Calculated properties

- intermetallic NbCuGa₂ (P4/mmm): r2SCAN reflectivity at 450 nm 47 %, reflectivity at 550 nm 46 %, reflectivity at 633 nm 45 %, reflectivity at 650 nm 45 %
- intermetallic NbMn₄Zn (F4̄3m): r2SCAN reflectivity at 450 nm 58 %, reflectivity at 550 nm 63 %, reflectivity at 633 nm 65 %, reflectivity at 650 nm 65 %
- LaRu₂Ga₂B (lanthanum ruthenium gallium boride) (P4/mmm): r2SCAN reflectivity at 450 nm 41 %, reflectivity at 550 nm 43 %, reflectivity at 633 nm 47 %, reflectivity at 650 nm 48 %
- ScZr₂AuN (scandium zirconium gold nitride) (P4/mmm): r2SCAN reflectivity at 450 nm 58 %, reflectivity at 550 nm 49 %, reflectivity at 633 nm 51 %, reflectivity at 650 nm 50 %
- intermetallic TaAgAl₂ (P4/mmm): r2SCAN reflectivity at 450 nm 46 %, reflectivity at 550 nm 45 %, reflectivity at 633 nm 43 %, reflectivity at 650 nm 44 %
- Ca4PdPt2Ag (R-3m): r2SCAN reflectivity at 450 nm 55 %, reflectivity at 550 nm 65 %, reflectivity at 633 nm 71 %, reflectivity at 650 nm 72 %
- La₃PdAl₃Ge₂ (lanthanum palladium aluminum germanide) (P6̄2m): r2SCAN reflectivity at 450 nm 51 %, reflectivity at 550 nm 55 %, reflectivity at 633 nm 55 %, reflectivity at 650 nm 54 %
- SrAu6Si (R-3m): r2SCAN reflectivity at 450 nm 58 %, reflectivity at 550 nm 63 %, reflectivity at 633 nm 63 %, reflectivity at 650 nm 62 %
- CaIrP (calcium iridium phosphide) (I4₁md): r2SCAN reflectivity at 450 nm 49 %, reflectivity at 550 nm 45 %, reflectivity at 633 nm 50 %, reflectivity at 650 nm 51 %
- Zr₁₀Sn₃Sb₃ (zirconium tin antimonide) (P6̄2m): r2SCAN reflectivity at 450 nm 47 %, reflectivity at 550 nm 49 %, reflectivity at 633 nm 51 %, reflectivity at 650 nm 51 %
- intermetallic Sc₂In₃ (Fdd2): r2SCAN reflectivity at 450 nm 51 %, reflectivity at 550 nm 51 %, reflectivity at 633 nm 53 %, reflectivity at 650 nm 54 %
- intermetallic Pt₂GaSn (Pnma): r2SCAN reflectivity at 450 nm 50 %, reflectivity at 550 nm 53 %, reflectivity at 633 nm 57 %, reflectivity at 650 nm 56 %
- Sc₄InSnN₂ (scandium indium tin nitride) (P6̄m2): r2SCAN reflectivity at 450 nm 42 %, reflectivity at 550 nm 50 %, reflectivity at 633 nm 55 %, reflectivity at 650 nm 56 %
- Ca2GaSbP (P21/m): r2SCAN+rVV10 reflectivity at 450 nm 36 %, reflectivity at 550 nm 34 %, reflectivity at 633 nm 35 %, reflectivity at 650 nm 35 %
- Mg₂AgGeTe₄ (I4̄2m): r2SCAN+rVV10 reflectivity at 450 nm 22 %, reflectivity at 550 nm 23 %, reflectivity at 633 nm 27 %, reflectivity at 650 nm 26 %
- Zr2MoIr (Fm-3m): r2SCAN reflectivity at 450 nm 58 %, reflectivity at 550 nm 50 %, reflectivity at 633 nm 56 %, reflectivity at 650 nm 57 %
- Ba2Pt4GaSb3 (P-4m2): r2SCAN reflectivity at 450 nm 37 %, reflectivity at 550 nm 51 %, reflectivity at 633 nm 55 %, reflectivity at 650 nm 54 %
- RuRhSi2 (Cm): r2SCAN reflectivity at 450 nm 49 %, reflectivity at 550 nm 44 %, reflectivity at 633 nm 42 %, reflectivity at 650 nm 43 %
- intermetallic Nb₂WCr (P4/mmm): r2SCAN reflectivity at 450 nm 57 %, reflectivity at 550 nm 55 %, reflectivity at 633 nm 56 %, reflectivity at 650 nm 56 %
- intermetallic Pt₄Au₅ (I4/mmm): r2SCAN reflectivity at 450 nm 58 %, reflectivity at 550 nm 63 %, reflectivity at 633 nm 66 %, reflectivity at 650 nm 66 %
- intermetallic Cu₄Zn₃ (I4/mmm): r2SCAN reflectivity at 450 nm 37 %, reflectivity at 550 nm 77 %, reflectivity at 633 nm 90 %, reflectivity at 650 nm 91 %
- intermetallic La₃Ir₂Sn₇ (Cmmm): r2SCAN reflectivity at 450 nm 49 %, reflectivity at 550 nm 55 %, reflectivity at 633 nm 55 %, reflectivity at 650 nm 54 %
- intermetallic Y₅Mg₄Ru₄ (I4/m): r2SCAN reflectivity at 450 nm 58 %, reflectivity at 550 nm 58 %, reflectivity at 633 nm 61 %, reflectivity at 650 nm 62 %
- Ag₄SF₂ (P2/m): r2SCAN reflectivity at 450 nm 23 %, reflectivity at 550 nm 21 %, reflectivity at 633 nm 21 %, reflectivity at 650 nm 21 %
- intermetallic Sc₅Hf₂Zr₄ (C2/m): r2SCAN reflectivity at 450 nm 54 %, reflectivity at 550 nm 54 %, reflectivity at 633 nm 53 %, reflectivity at 650 nm 52 %
- intermetallic Sc₃Rh (Pnma): r2SCAN reflectivity at 450 nm 42 %, reflectivity at 550 nm 50 %, reflectivity at 633 nm 54 %, reflectivity at 650 nm 54 %
- intermetallic Mg₂Rh₃Ga₂ (C2/m): r2SCAN reflectivity at 450 nm 48 %, reflectivity at 550 nm 55 %, reflectivity at 633 nm 54 %, reflectivity at 650 nm 54 %
- AgAu₄Sb (silver gold antimonide) (Cmmm): r2SCAN reflectivity at 450 nm 64 %, reflectivity at 550 nm 70 %, reflectivity at 633 nm 68 %, reflectivity at 650 nm 68 %
- intermetallic Ba₂Pt₃AuIn₄ (P4̄m2): r2SCAN reflectivity at 450 nm 49 %, reflectivity at 550 nm 63 %, reflectivity at 633 nm 63 %, reflectivity at 650 nm 63 %
- intermetallic LaMg₅Ga₃ (Cmcm): r2SCAN reflectivity at 450 nm 63 %, reflectivity at 550 nm 61 %, reflectivity at 633 nm 62 %, reflectivity at 650 nm 62 %
- SmAgAs₂ (samarium silver arsenide) (P4/nmm): r2SCAN reflectivity at 450 nm 40 %, reflectivity at 550 nm 45 %, reflectivity at 633 nm 46 %, reflectivity at 650 nm 47 %
- intermetallic FeCo₈ (I4/mmm): r2SCAN reflectivity at 450 nm 55 %, reflectivity at 550 nm 63 %, reflectivity at 633 nm 65 %, reflectivity at 650 nm 65 %